DFT results

Compound & Symmetry & Theory & Largest magnetic moment from the spin density integrated over an atomic sphere [μB] \\
\hline
Ga$_{2}$Ir$_{2}$NiFeTi$_{2}$ & #115 & r2SCAN & 1.93 \\
MnYRbTe$_{3}$ & #63 & r²SCAN+rVV10 & 4.25 \\
SnMnTl$_{2}$Se$_{4}$ & #121 & r²SCAN+rVV10 & 4.32 \\
Ta4W3Fe & Pmmm & r2SCAN & 1.59 \\